{"compound": "Cu2HfGa", "space_group": "P63/mmc", "method": "Eliashberg theory (on r²SCAN's linear response, with PBEsol's spin-orbit correction)", "Sommerfeld coefficient γ in r2SCAN, with any correction for spin-orbit coupling [mJ/(mol K²)]": 5.03, "superconducting temperature by anisotropic Eliashberg theory in r2SCAN, with any correction for spin-orbit coupling [K]": 0.2, "electron-phonon coupling λ": 0.38, "superconducting temperature by isotropic Eliashberg theory [K]": 0.2, "London penetration depth without defects [nm]": 58, "coherence length without defects in r2SCAN, with any correction for spin-orbit coupling [nm]": 2971}
{"compound": "CSiThW₂", "space_group": "Cmcm, No. 63", "method": "Eliashberg theory (on r²SCAN's linear response, with PBEsol's spin-orbit correction)", "Sommerfeld coefficient γ in r2SCAN, with any correction for spin-orbit coupling [mJ/(mol K²)]": 6.67, "superconducting temperature by anisotropic Eliashberg theory in r2SCAN, with any correction for spin-orbit coupling [K]": 0.5, "electron-phonon coupling λ": 0.42, "superconducting temperature by isotropic Eliashberg theory [K]": 0.5, "London penetration depth without defects in r2SCAN, with any correction for spin-orbit coupling [nm]": 77, "coherence length without defects in r2SCAN, with any correction for spin-orbit coupling [nm]": 774}
{"compound": "α-Pt₂Si", "method": "Eliashberg theory (on r²SCAN's linear response, with PBEsol's spin-orbit correction)", "Sommerfeld coefficient γ in r2SCAN, with any correction for spin-orbit coupling [mJ/(mol K²)]": 2.25, "superconducting temperature by anisotropic Eliashberg theory in r2SCAN, with any correction for spin-orbit coupling [K]": 0.3, "electron-phonon coupling λ": 0.27, "superconducting temperature by isotropic Eliashberg theory [K]": 0.0, "product of λ and the phonons' mean square energy in r2SCAN, with any correction for spin-orbit coupling [meV²]": 117, "logarithmic mean energy of the phonons that couple in r2SCAN, with any correction for spin-orbit coupling [meV]": 11.9}
{"compound": "Hf₂Si₂Zr", "space_group": "P4/mbm, No. 127", "method": "Eliashberg theory (on r²SCAN's linear response, with PBEsol's spin-orbit correction)", "Sommerfeld coefficient γ in r2SCAN, with any correction for spin-orbit coupling [mJ/(mol K²)]": 11.82, "superconducting temperature by anisotropic Eliashberg theory in r2SCAN, with any correction for spin-orbit coupling [K]": 0.6, "electron-phonon coupling λ": 0.40, "superconducting temperature by isotropic Eliashberg theory in r2SCAN, with any correction for spin-orbit coupling [K]": 0.4, "London penetration depth without defects in r2SCAN, with any correction for spin-orbit coupling [nm]": 64, "coherence length without defects in r2SCAN, with any correction for spin-orbit coupling [nm]": 925}
{"compound": "Sc2CuAl3", "space_group": "R-3m", "method": "r²SCAN with the coupling to phonons", "Sommerfeld coefficient γ in r2SCAN, with any correction for spin-orbit coupling [mJ/(mol K²)]": 11.86}
{"compound": "NbSiZr", "space_group": "I4/mmm, No. 139", "system": "spin-orbit: if heavy", "method": "r²SCAN with the coupling to phonons", "Sommerfeld coefficient γ in r2SCAN, with any correction for spin-orbit coupling [mJ/(mol K²)]": 4.31}
{"compound": "NTa₂", "space_group": "P3̄1m, No. 162", "method": "Eliashberg theory (on r²SCAN's linear response, with PBEsol's spin-orbit correction)", "Sommerfeld coefficient γ in r2SCAN, with any correction for spin-orbit coupling [mJ/(mol K²)]": 3.03, "superconducting temperature by anisotropic Eliashberg theory in r2SCAN, with any correction for spin-orbit coupling [K]": 0.5, "electron-phonon coupling λ": 0.42, "superconducting temperature by isotropic Eliashberg theory [K]": 0.5, "London penetration depth without defects in r2SCAN, with any correction for spin-orbit coupling [nm]": 61, "coherence length without defects in r2SCAN, with any correction for spin-orbit coupling [nm]": 1048}
{"compound": "As₂SeY₃", "space_group": "Immm, No. 71", "method": "r²SCAN with the coupling to phonons", "Sommerfeld coefficient γ in r2SCAN, with any correction for spin-orbit coupling [mJ/(mol K²)]": 4.37}